Within DFT-PBEsol, MgFe2O4 (space group Imma) is found to have a longitudinal speed of sound in a polycrystal of 7.421 km/s, a transverse speed of sound in a polycrystal of 3.869 km/s and an elastic Debye temperature of 595.7 K.